DFT results

r²SCAN run on Ag3SnP7 (space group P21/m) finished: effective mass of electrons = 0.42 m0
r2SCAN+rVV10 run on Rb4PoSe (space group P4/mmm) finished: effective mass of electrons = 0.31 m0
r2SCAN+rVV10 run on RaHI (space group P4/nmm) finished: effective mass of electrons = 0.46 m0
r2SCAN+rVV10 run on C17H21BrO (space group P21) finished: effective mass of electrons = 3.20 m0
r²SCAN run on ordered Ba0.75Sr2.25AlO4F (space group P422) finished: effective mass of electrons = 0.72 m0
r2SCAN+U run on Ac2NbVO6 (space group R-3) finished: effective mass of electrons = 1.60 m0
r²SCAN run on 51R-SiC finished: effective mass of electrons = 0.51 m0 [experimental value: SiC (phase not stated): electron mass = 0.6 m_e (mean value)]
r2SCAN+rVV10 run on Tl2SiSeS2 (space group P-1) finished: effective mass of electrons = 0.47 m0
r²SCAN run on ordered PbZr0.5Ti0.5O3 (space group Cc) finished: effective mass of electrons = 3.50 m0
r²SCAN run on Au3PoO6 (space group C2/m) finished: effective mass of electrons = 0.60 m0
r²SCAN run on Y12Si5S28 (space group P1) finished: effective mass of electrons = 2.10 m0
r2SCAN+rVV10 run on C2H7N4NaO2 (space group Pnma) finished: effective mass of electrons = 6.10 m0
r²SCAN run on La2PuN4 (space group Pbam) finished: effective mass of electrons = 2.40 m0
r2SCAN+rVV10 run on Ba3Bi2 (space group I-42d) finished: effective mass of electrons = 0.23 m0
r2SCAN+U run on Bi12MnO20 (space group C2) finished: effective mass of electrons = 12.00 m0
r²SCAN run on K3InPu2O9 (space group P-3m1) finished: effective mass of electrons = 12.00 m0
r2SCAN+rVV10 run on TiSn(PO4)2 (space group P21/m) finished: effective mass of electrons = 9.20 m0
r2SCAN+U run on LiMoSiO4 (space group Cmcm) finished: effective mass of electrons = 1.30 m0
r2SCAN+rVV10 run on ordered Mg0.25Hg0.75Se (space group P-43m) finished: effective mass of electrons = 0.05 m0
r2SCAN+rVV10 run on Ag8SiTe6 (space group Pmn21) finished: effective mass of electrons = 0.29 m0
r²SCAN run on NaYP2O7 (space group P21) finished: effective mass of electrons = 0.56 m0
r2SCAN+rVV10 run on C4H6AuClN2 (space group P-1) finished: effective mass of electrons = 5.50 m0
r2SCAN+rVV10 run on Ba2Se3 (space group I41md) finished: effective mass of electrons = 0.53 m0
r2SCAN+rVV10 run on Zr3I2Br4 (space group P3m1) finished: effective mass of electrons = 0.70 m0
r²SCAN run on Cd2Os(CN)6 (space group P-31m) finished: effective mass of electrons = 0.72 m0
r²SCAN run on NaRa2PuO6 (space group Fm-3m) finished: effective mass of electrons = 30.00 m0
r2SCAN+rVV10 run on Rb2PuBr4F2 (space group C2/m) finished: effective mass of electrons = 21.00 m0
r2SCAN+rVV10 run on BaAg2SiTeS3 (space group Cm) finished: effective mass of electrons = 0.24 m0
r2SCAN+U run on Na4Fe2O5 (space group P21/c) finished: effective mass of electrons = 0.77 m0
r²SCAN run on Hf2RuPdSb2 (space group I-42d) finished: effective mass of electrons = 0.83 m0
r2SCAN+rVV10 run on Na2AuSb (space group Cmcm) finished: effective mass of electrons = 0.23 m0
r²SCAN run on Ba2(HF2)(PF6)F2 (space group P-1) finished: effective mass of electrons = 0.66 m0